Calculated properties

LaAu2 (10-11) in P6/mmm, no. 191 (13.5 Å thick film) was studied in PBEsol, where its E_vac − EF equals 3.4 eV.

wurtzite zinc sulphide (10-10) in P6_3mc, no. 186 (9.8 Å thick film) was studied in PET-OMAD-S+D3(BJ) (machine-learned potential), where its γ_surf equals 0.7 J m⁻².

NbWHf2O8 in Pm, no. 6 was studied in r2SCAN, where its D(E) averaged from about 0.4 eV below to about 0.4 eV above EF equals 0.360 states/eV per atom.

Pb substituting for In in InGa3Se3S in P3m1 (1 in 4) was studied in HSE06 (remark: doubtful), where its net spin magnetisation per cell equals 0.500 μB and its largest single-site spin moment (m_max) equals 0.103 μB.

Pb at the Ge position in a sheet of germanium monoselenide (on 1 of 16 sublattice sites) was studied in HSE06@PBE (remark: doubtful), where its electron affinity χ equals 3.0 eV.

In3Al3Sb2PAs3 in P31m, no. 157 was studied in PBE, where its bulk modulus equals 53 GPa.

CoNi4AlSi4 in Cmmm, no. 65 was studied in SCAN, where its D(E) averaged from about 0.4 eV below to about 0.4 eV above EF equals 0.343 states/eV per atom.

An ultrathin sheet of ZrTiTe4 was studied in PBEsol, where its E_vac − EF equals 4.9 eV.

rocksalt ytterbium monotelluride (001) (6.2 Å thick film) was studied in HSE03 (remark: 4f levels left out), where its ionization potential equals 5.3 eV.

A neutral Th vacancy in YTh3 in Pm-3m, no. 221 (32-atom host supercell) was studied in PBEsol, where its D(E) averaged from about 0.4 eV below to about 0.4 eV above EF equals 1.598 states/eV per atom.

Within SevenNet-l3i5 (machine-learned potential), the (0001) surface of InCu3O2 in R-3m (9.8 Å film) is found to have a γ_surf of 0.2 J m⁻².

Within PBE, chalcopyrite magnesium silicon phosphide (110) in I-42d, no. 122 (12.2 Å thick film) is found to have an ionization potential of 5.4 eV.